## TiVWMn in F-43m
r²SCAN results
ħω_p: 4.88 eV
square root of the mean-square Fermi velocity: 4.42 ×10⁵ m/s
ρλ: 9.47 ×10⁻¹⁶ Ω m²
spin polarisation of the current: -61 %

## monoclinic RhYLa$_2$O$_6$ in #14
r²SCAN results
electron DOS mass m$_{de}$: 1.5 m₀
effective DOS N$_c$ (T = 300 K): 4.5e+19 cm⁻³
CB1–CB2 separation: 0.08 eV
hole effective mass m$_h$*: 3.9 m₀
m$_h$* (DOS): 4.0 m₀
effective density of states for holes at T = 300 K: 2e+20 cm⁻³

## YZrNi4 in F-43m
r²SCAN results
computed energy gap: 0.0 eV

## tetragonal AuPd$_{15}$Mn$_4$ in #123
r²SCAN results
partial DOS of Mn 3d states at E$_F$ per eV and Mn atom: 0.19
partial DOS of Pd 4d states at E$_F$ per eV and Pd atom: 0.90
partial DOS of Au 5d states at E$_F$ per eV and Au atom: 0.17

## tetragonal YLaCa in #129
r²SCAN results
La–Y nearest-neighbor distance: 3.66 angstrom
d$_{NN}$(Ca–Ca): 3.73 angstrom

## tetragonal PdCoTi$_2$ in #123
r²SCAN results
avg. Im ε$_{inter}$ for λ from 800 to 2500 nm: 35

## orthorhombic In$_{11}$Sr$_{28}$ in #44
r²SCAN results
ħω_p: 0.81 eV
square root of the mean-square Fermi velocity: 2.13 ×10⁵ m/s
ρλ: 178 ×10⁻¹⁶ Ω m²
plasma frequency along the direction where it is lowest: 0.30 eV
largest intraband plasma frequency: 1.08 eV
ρ$_{0λ}$ along the best axis: 114 ×10⁻¹⁶ Ω m²

## rhombohedral In$_7$Au$_2$Sr$_3$ in #166
r²SCAN results
interband contribution to ε$_2$ at 3 eV: 11
interband contribution to ε$_2$ at 5 eV: 3.8

## cubic IrMnTiHf in #216
r²SCAN results
L* (CIELAB colour): 81
CIE 1976 a* coordinate: 0.00
yellowness (b*): -4
metric chroma C*$_{ab}$: 4

## orthorhombic CuZrLa in #63
r²SCAN results
mean atomic volume: 24 Å3/atom

## TaNb2Ir in Ama2
r²SCAN results
L* (CIELAB colour): 84
CIE 1976 a* coordinate: 0.00
yellowness (b*): 0.00
metric chroma C*$_{ab}$: 0.00

## orthorhombic PuI$_2$Br in #71
r²SCAN+rVV10 results
in-plane electron effective mass: 4.0 m₀
electron DOS mass m$_{de}$: 9.6 m₀
effective DOS N$_c$ (T = 300 K): 7.4e+20 cm⁻³
ΔE to next CB (same spin): 0.00 eV
energy offset to the CBM of the other spin channel: 1.70 eV
hole effective mass m$_h$*: 4.9 m₀

## Ag3BiTe4 in Pmn21
r²SCAN+rVV10 results
44 component of the elastic stiffness tensor in Voigt notation: 5.9 GPa
55 component of the elastic stiffness tensor in Voigt notation: 5.0 GPa
66 component of the elastic stiffness tensor in Voigt notation: 4.3 GPa

## monoclinic TcTl$_2$I$_2$Br$_4$ in #12
r²SCAN+rVV10 shifted to the HSE06 gap results
long-wavelength refractive index: 2.48
high-frequency dielectric constant: 6.13
real part of the complex refractive index at 589 nm: 2.93
double refraction at long wavelengths: 0.045
birefringence at a wavelength of 589 nm: 0.145
direct optical absorption onset E$_{onset}$ at 1 μm⁻¹: 2.21 eV

## tetragonal GaPd$_{12}$La$_3$ in #123
r²SCAN results
ħω_p: 3.17 eV
square root of the mean-square Fermi velocity: 4.62 ×10⁵ m/s
ρλ: 25.0 ×10⁻¹⁶ Ω m²
plasma frequency along the direction where it is lowest: 2.51 eV
largest intraband plasma frequency: 3.45 eV
ρ$_{0λ}$ along the best axis: 20.8 ×10⁻¹⁶ Ω m²

## SrCaPd4In2 in P-6m2
r²SCAN results
partial DOS of Sr 4d states at E$_F$ per eV and Sr atom: 0.37
partial DOS of Ca 3d states at E$_F$ per eV and Ca atom: 0.25
partial DOS of Pd 4d states at E$_F$ per eV and Pd atom: 0.17
partial DOS of In 5s states at E$_F$ per eV and In atom: 0.065
partial DOS of In 5p states at E$_F$ per eV and In atom: 0.58

## NaLiCaI4 in Imma
r²SCAN+rVV10 results
distance to the convex hull: 14 meV per atom
cohesive energy (E$_{coh}$): 3.13 eV per atom
mass density: 3.78 g/cm^3
E$_{form}$ (SOC): -1.572 eV per atom

## Ca2SnS4 in Ama2
r²SCAN+rVV10 results
Sn 5s orbital occupancy per atom: 1.2
occupied Sn 5s band center relative to the valence band maximum: -8.04 eV
Sn 5p orbital occupancy per atom: 2.0
S 3p orbital occupancy per atom: 5.0
occupied S 3p band center relative to the valence band maximum: -1.66 eV

## Ti2Pd2GaBi in I-42d
HSE06 results
computed energy gap: 0.7 eV

## rhombohedral HgSr$_2$I$_4$ in #166
r²SCAN+rVV10 results
mean atomic volume: 45 Å3/atom

## monoclinic Sn$_5$Co$_3$Ge in #12
r²SCAN results
mean Bader basin volume V$_{Bader}$ of Co: 14.6 Å^3
mean Bader basin volume V$_{Bader}$ of Sn: 24.2 Å^3
mean Bader basin volume V$_{Bader}$ of Ge: 21.1 Å^3

## triclinic C$_{16}$H$_{18}$N$_2$Zn in #2
r²SCAN+rVV10 results
distance to the convex hull: 215 meV per atom
cohesive energy (E$_{coh}$): 4.75 eV per atom
mass density: 1.46 g/cm^3

## triclinic PtZr$_6$O in #2
r²SCAN results
average partial charge on zirconium by Bader partitioning: 0.68 e
average partial charge on platinum by Bader partitioning: -2.56 e
average partial charge on oxygen by Bader partitioning: -1.49 e

## Pd5CuAu4 in P4/mmm
r²SCAN results
11 component of the elastic stiffness tensor in Voigt notation: 224 GPa
12 component of the elastic stiffness tensor in Voigt notation: 127 GPa
13 component of the elastic stiffness tensor in Voigt notation: 161 GPa
33 component of the elastic stiffness tensor in Voigt notation: 195 GPa
44 component of the elastic stiffness tensor in Voigt notation: 71.0 GPa
66 component of the elastic stiffness tensor in Voigt notation: 36.7 GPa

## tetragonal BiPtMg$_2$ in #123
r²SCAN results
ΔH$_f$: -0.5 eV per atom

## La3Au4Ga7 in C2/m
r²SCAN results
interband contribution to ε$_2$ at 3 eV: 10
interband contribution to ε$_2$ at 5 eV: 7.5

## cubic Al$_2$PtRu in #225
r²SCAN results
11 component of the elastic stiffness tensor in Voigt notation: 355 GPa
12 component of the elastic stiffness tensor in Voigt notation: 156 GPa
44 component of the elastic stiffness tensor in Voigt notation: 126 GPa

## RbCoRuF6 in P-1
r²SCAN+U shifted to the HSE06 gap results
computed excess of the optical onset over the energy gap: 0.06 eV
direct optical absorption onset E$_{onset}$ at 10 μm⁻¹: 4.68 eV
α$_{dir}$(589 nm): 0.00 per μm
photovoltaic efficiency limit of a 0.5 μm film from direct optical transitions: 6.6 %

## orthorhombic ordered Ta$_{0.0625}$Nb$_{0.9375}$ in #65
r²SCAN results
computed energy gap: 0.0 eV

## tetragonal InNi$_2$Y$_2$ in #127
r²SCAN results
unscreened intraband plasma energy: 3.79 eV
minimum principal-axis bare plasma energy ħω_p,min: 3.42 eV
energy of the lowest plasmon mode: 13.40 eV
localized surface plasmon resonance quality factor −ε$_1$/ε$_2$ at 633 nm: 0.25
solar absorptance α$_s$ (opaque): 38 %
VLT (10 nm film): 27 %

## cubic GaAgZr$_2$ in #225
r²SCAN results
L* (CIELAB colour): 78
CIE 1976 a* coordinate: 0.00
yellowness (b*): 7
metric chroma C*$_{ab}$: 7

## tetragonal CaSr$_2$AsCl$_3$ in #123
HSE06 results
computed energy gap: 2.4 eV